Calculations on PtRh₂Zn₃Zr₃ [P6̄2m, No. 189] with TM yield a mean atomic volume of 17 Å3/atom.